Simulation summary

an As vacancy near the heterointerface of Al$_{0.25}$Ga$_{0.75}$As grown pseudomorphically on GaAs(001) (d$_{int}$ = 2.1 Å in Al$_{0.25}$Ga$_{0.75}$As (interface #1), 1NN shell: 1 Al, 3 Ga) was studied in r²SCAN (remark: one site in one model; shallow levels aren't counted), where its preferred charge state in the p-type limit (Fermi level at the GaAs VBM) equals 1 e and its stable defect charge state at E$_F$ = E$_C$ of GaAs equals -3 e.